When the reaction HfCl4 → HfCl3* + Cl* (dissociative adsorption) on Mo(110) with an ordered (2×1) O adlayer in triply coordinated sites at θ = 1/2 (1.12 nm² cell) is calculated with rev-vdW-DF2//r²SCAN+rVV10 (remark: not checked against measurements), the reaction energy (from the separated reactants to the product, at the best site found) is -2.55 eV.
We ran transition-state theory on RPBE//r²SCAN+rVV10 on the ligand transfer F* + SiCl2(CH3)2 → Cl* + SiFCl(CH3)2, which hands Cl to a top Al atom (originally bonded to 2 O and 2 F) on amorphous Al$_2$O$_3$ surface with an F coverage of 7.2 nm⁻² (1.11 nm² cell) (remark: r2SCAN+rVV10 missed its lab check on barriers; one patch of a glass that a learned potential made; the barrier may be largely the molecule's release from another site; the surface is metastable, as it has a lower form) and found that its log10 of the rate of crossing the barrier in s⁻¹ (from the gas at 1 Torr, per free site, 150 °C) is -11.1, its log10 of the rate of crossing the barrier in s⁻¹ (from the gas at 1 Torr, per free site, 250 °C) is -9.0 and its log10 of the rate of crossing the barrier in s⁻¹ (from the gas at 1 Torr, per free site, 350 °C) is -7.6.
We ran r²SCAN+rVV10 on HfO$_2$ in the antipolar Pbca phase with Al substituting on 6.25% of cation sites and O-site vacancies on 1.56% (compensating) plus 1.56% (uncompensated) of O sites (stress-free, one quasi-random Hf30Al2O62 cell) and found that its effective coordination number of Al is 5.7, its mean bond length of Al is 1.961 Å, its effective coordination number of Hf is 6.6, its mean bond length of Hf is 2.124 Å, its effective coordination number of O is 3.4 and its mean bond length of O is 2.111 Å.
When F bound to the Al vacancy in trinickel aluminide (Pm$\bar{3}$m) (F next to 1 Al and 2 Ni, one Ni atom moved from its own site to a site of Al) is calculated with r2SCAN (remark: run without spin, though r2SCAN would give the crystal moments; rough, from a coarse k-mesh), the relaxation volume is 1.6 Å³.
When an isolated system of one neutral silver atom and one neutral antimony atom (lowest electronic state found, head-on collision, by centre-of-mass energy) is calculated with scalar-relativistic ωB97M-V (remark: not checked against measurements), the distance of closest approach (at 1 eV) is 2.042 Å, the distance of closest approach (at 3 eV) is 1.929 Å, the distance of closest approach (at 10 eV) is 1.729 Å, the distance of closest approach (at 30 eV) is 1.499 Å, the distance of closest approach (at 100 eV) is 1.231 Å and the distance of closest approach (at 300 eV) is 0.978 Å.
When phosphorus in an interstitial position in hexagonal gallium nitride is calculated with HSE06 (remark: a lower state may be missing; the host's gap may be too narrow; this method missed its lab check), the transition level above valence band (+3/+1) is 1.59 eV, the transition level below conduction band (+3/+1) is 1.62 eV, the transition level above valence band (+1/0) is 1.79 eV, the transition level below conduction band (+1/0) is 1.42 eV, the transition level above valence band (0/-1) is 2.82 eV and the transition level below conduction band (0/-1) is 0.39 eV.
We ran r²SCAN+rVV10 on polar orthorhombic (Pca21) ZrO2 with Sm on 6.25% of the cation sites and compensating vacancies on 1.56% of the O sites (stress-free, one quasi-random Zr30Sm2O63 cell, uniform polarization reversal through the tetragonal structure) (remark: 4f levels left out) and found that its volume per cation site (at the transition state) is 34.43 Å³ and its calculated band gap (at the transition state) is 3.9 eV.
We ran rev-vdW-DF2//r²SCAN+rVV10 on a neutral Be atom on Ga's site in N-adatom 2×2 surface of GaN(0001), covered with H (1.05 nm² cell) (remark: r2SCAN+rVV10 missed its lab check; includes a rearrangement of the surface; may include the trapping of the dopant's carrier; the polar slab has an unscreened field) and found that its segregation energy from the fifth atomic layer to the top atomic layer (a site that bears an adatom) (negative if favourable) is -0.36 eV and its segregation energy from the fifth atomic layer to the third atomic layer (negative if favourable) is -0.39 eV.